Computed values

| compound | symmetry | case | method | result |
|---|---|---|---|---|
| BiSbO₄ | Pnna, orthorhombic | - | r²SCAN | net moment 0.00 μB per atom |
| LaAlGe | I4₁md, tetragonal | - | r²SCAN | spin polarisation of the current, negative for the minority spin 0.00 %; lowest plasma frequency of any direction 1.18 eV; highest plasma frequency of any direction 1.47 eV; resistivity times mean free path 117.3 10⁻¹⁶ Ω m²; resistivity times mean free path, along the best axis 105.7 10⁻¹⁶ Ω m²; resistivity times mean free path, along the worst axis 150.3 10⁻¹⁶ Ω m² |
| L21 CeAu₂In | - | neutral missing In atom (v_In) | r²SCAN | change of the net moment by a vacancy 0.14 μB |
| spinel Cu₂GeO₄ | - | - | r2SCAN+rVV10 | density 5.92 g/cm³; energy above competing phases 50 meV/atom; cohesive energy 4.61 eV/atom |